DFT results

amorphous InGaZnO4 of low density (4.75 g/cm³), O atom (bonded to 1 In, 1 Ga and 1 Zn; 2.72 Å from the defect) at an O vacancy holding one H (charge +1; as H on metal; the missing O was bonded to 2 In and 1 Ga; nearest metals Ga at 1.8 Å, In at 2.3 Å, In at 2.4 Å, Ga at 3.3 Å and Zn at 3.4 Å) by LAK on r2SCAN geometries (remark: such values missed their lab check; a learned potential made the glass) => ¹⁷O QCC (C_Q) 4.62 MHz